r2SCAN gives the 197Au Mössbauer parameters of Sr<sub>2</sub>Pd<sub>2</sub>Au [Immm] an electric quadrupole splitting at the gold nucleus of 3.28 mm/s, an Au-site V<sub>zz</sub> of 27.0 ×10²¹ V/m² and an asymmetry parameter of the electric field gradient at Au of 0.97. r2SCAN + spin-orbit coupling predicts that cubic Cs<sub>2</sub>NaFeCl<sub>6</sub> has a m<sub>orb</sub>(Fe) for M ∥ c of 0.029 μ_B, a m<sub>orb</sub>(Cl) for M ∥ c of 0.003 μ_B, a local orbital moment on Fe for spin quantisation along the a axis of 0.029 μ_B and a local orbital moment on Cl for spin quantisation along the a axis of 0.003 μ_B. HSE06 + spin-orbit coupling predicts that p-type conduction in Pb<sub>2</sub>(C<sub>2</sub>O<sub>4</sub>)Cl<sub>2</sub> [C2/m] has a thermopower at 900 K for a doping level of 1e+18 cm⁻³ of 812 μV K⁻¹, a thermopower at 900 K for a doping level of 1e+19 cm⁻³ of 614 μV K⁻¹, a thermopower at 900 K for a doping level of 1e+20 cm⁻³ of 416 μV K⁻¹ and a thermopower at 900 K for a doping level of 1e+21 cm⁻³ of 219 μV K⁻¹. r2SCAN predicts that the Rh 3d core level of Ca3CuRhO6 [C2/c] (reference: rhodium, in space group 225) has a binding energy with respect to the top of the valence band of 307.91 eV, a core-level shift (CLS) of 0.71 eV and a final-state contribution to the core-level shift of 0.02 eV. r2SCAN with HSE06 band edges predicts that interstitial Ti in dolomite-type BaTi(BO3)2 [R-3] (remark: further charges may be stable; The perfect crystal gains by a distortion that a defect or a carrier set off in another calculation, so it is probably unstable at 0 K, and these numbers are for the undistorted form) has an unpaired electron number in the q = +2 state of 2. HSE06 gives a native B interstitial in Tl<sub>3</sub>BSe<sub>3</sub> [P2<sub>1</sub>/m] (remark: further charges may be stable) a (2+/3+) thermodynamic transition level above the valence band edge of 0.30 eV, a (2+/3+) thermodynamic transition level below the conduction band edge of 0.94 eV, a (+/2+) thermodynamic transition level above the valence band edge of 0.31 eV, a (+/2+) thermodynamic transition level below the conduction band edge of 0.92 eV, a (0/+) thermodynamic transition level above the valence band edge of 0.64 eV and a (0/+) thermodynamic transition level below the conduction band edge of 0.60 eV. r2SCAN + spin-orbit coupling gives TaCr<sub>2</sub>B<sub>6</sub> [P6/mmm] a local orbital moment on Cr for spin quantisation along the a axis of 0.010 μ_B. r2SCAN predicts that RuIr<sub>2</sub>Ga<sub>4</sub> [I4/mmm] has a Ru-site V<sub>zz</sub> of -3.27 ×10²¹ V/m², a magnitude of C<sub>Q</sub>(Ru) of 36.4 MHz, a highest Ru NQR frequency of 10.9 MHz, an Ir-site V<sub>zz</sub> of -6.82 ×10²¹ V/m² and an asymmetry parameter of the electric field gradient at Ir of 0.33. r2SCAN gives Pd<sub>2</sub>AuSn<sub>4</sub> [R-3m] an Au-site V<sub>zz</sub> of -19.5 ×10²¹ V/m² and an asymmetry parameter of the electric field gradient at Au of 0.00. r2SCAN predicts that the 197Au Mössbauer parameters of Cu<sub>8</sub>AuSe<sub>6</sub> [R-3] has an electric quadrupole splitting at the gold nucleus of -0.08 mm/s, an Au-site V<sub>zz</sub> of -0.72 ×10²¹ V/m² and an asymmetry parameter of the electric field gradient at Au of 0.00. r2SCAN+rVV10 predicts that Ba<sub>4</sub>Rh [P2/m] has an average volume per atom of 50.3 Å³ per atom. r2SCAN predicts that the 193Ir Mössbauer parameters of BaSr<sub>2</sub>IrO<sub>5</sub> [Immm] has an electric quadrupole splitting at the iridium nucleus of 2.69 mm/s, an Ir-site V<sub>zz</sub> of 17.4 ×10²¹ V/m² and an asymmetry parameter of the electric field gradient at Ir of 0.16.